Simulation summary

Cu substituting for Al at the Σ9 (221)[1-10] symmetric tilt grain boundary in CsCl-type RuAl, 1.25 solute atoms per nm²
functional: DFT (PBEsol)
remark: not checked against measurements
minimum E_seg with respect to an equivalent bulk RuAl site (negative if bound): -0.36 eV